- AcAt3, (0001) film, about 12 Å thick: DFT-PBEsol electron affinity 3.18 eV
- CdV$_2$Br$_6$, neutral Br vacancy (next to 3 V) in a sheet, 27-atom cell: r2SCAN+rVV10 (remark: not the ground state) electron affinity 3.35 eV
- monoclinic SnPbSSe (Cm, monoclinic), (010) face, 18.8 Å film: DFT-PBEsol electron affinity 3.92 eV
- cubic AgAt (silver astatide) (F$\bar{4}$3m, cubic), (110) face, 14.1 Å film: HLE17 (remark: doubtful: the cells may differ in a second way, such as a distortion that only some of them made, so their differences needn't come from the stated change) electron affinity 5.48 eV
- monoclinic ordered CdSe$_{0.5}$Te$_{0.5}$ (Cm, monoclinic), (010) face, 4.5 Å film: HISS electron affinity 3.21 eV
- MnS2, sheet: MS-B86bl electron affinity 5.34 eV
- monoclinic TlHClBr (Cm, monoclinic), (010) face, 15.0 Å film: HLE17 electron affinity 2.75 eV
- monoclinic ordered GaTe$_{0.25}$Se$_{0.25}$S$_{0.5}$ (Pm, monoclinic), freestanding sheet, 2 layers: r2SCAN+D3(BJ) (remark: doubtful) electron affinity 3.64 eV